Computed values

r2SCAN with a full core hole predicts that an O atom (neighbours Zn at 1.87 Å (which has 4 O), Zn at 1.97 Å (4 O), In at 2.03 Å (5 O); 3.18 Å from the defect) at an O vacancy (charge +2; the missing O was bonded to 2 In and 2 Zn; nearest metals In at 2.0 Å, In at 2.2 Å, Zn at 2.7 Å, Zn at 3.2 Å and Zn at 3.7 Å) in amorphous indium gallium zinc oxide with an atomic ratio of In:Ga:Zn = 1:3:2 (remark: such values missed their lab check; a learned potential made the glass) has an E_onset(with defect) − E_onset(without defect) for the same atom's O K-edge absorption of -0.11 eV and a shift in the center of gravity of the O K-edge absorption relative to the same atom without the defect of 0.36 eV. r2SCAN with a full core hole predicts that the O atom (of those within 4 Å) whose 1s level changes most at an O vacancy (charge +2) in amorphous InZnO_x (In/Zn = 5/1) (remark: such values missed their lab check; a learned potential made the glass; some sites aren't minima in HSE06; some sites include a lasting rearrangement of the glass) has an O K-edge XANES onset shift vs. the same atom without the defect (max of 34 sites) of 0.45 eV, a site-to-site variation in the shift of the oxygen K-edge onset (1σ, 34 sites) of 0.38 eV, an E_onset(defect) − E_onset(defect-free) for the O K edge of the same atom, averaged over the 4 sites bound to 2 In and 1 Zn of -0.29 eV, a shift of the O K-edge absorption onset relative to the same atom without the defect, mean over the 7 sites bonded to 3 In of -0.61 eV, an E_onset(defect) − E_onset(defect-free) for the O K edge of the same atom, averaged over the 8 sites bound to 3 In and 1 Zn of -0.11 eV and a shift of the O K-edge absorption onset relative to the same atom without the defect, mean over the 13 sites bonded to 4 In of -0.09 eV. r2SCAN with half a core hole gives an O atom (neighbours Zn at 1.92 Å (which has 3 O), Zn at 1.93 Å (4 O), Zn at 1.97 Å (4 O), Zn at 2.13 Å (5 O); 3.31 Å from the defect) at an O vacancy (charge +2; the missing O was bonded to 1 In and 3 Zn; nearest metals Zn at 2.3 Å, In at 2.4 Å, Zn at 2.8 Å, Zn at 2.9 Å and Zn at 3.0 Å) in amorphous In-Zn oxide (In:Zn = 1:2) (remark: such values missed their lab check; a learned potential made the glass) an E_onset(with defect) − E_onset(without defect) for the same atom's O K-edge absorption of -0.77 eV and a shift in the center of gravity of the O K-edge absorption relative to the same atom without the defect of -0.25 eV. r2SCAN with a full core hole predicts that an O atom (neighbours Ga at 1.90 Å (which has 4 O), In at 2.15 Å (5 O), In at 2.32 Å (6 O), In at 2.32 Å (6 O); 2.04 Å from the defect) at an O vacancy (charge +2; the missing O was bonded to 2 In and 1 Ga; nearest metals Ga at 1.8 Å, In at 2.0 Å, In at 2.5 Å, In at 3.4 Å and Zn at 3.5 Å) in amorphous In-Ga-Zn oxide (In:Ga:Zn = 3:1:1) (remark: such values missed their lab check; a learned potential made the glass; includes a lasting rearrangement of the glass) has an E_onset(with defect) − E_onset(without defect) for the same atom's O K-edge absorption of 0.49 eV and a shift in the center of gravity of the O K-edge absorption relative to the same atom without the defect of -0.06 eV.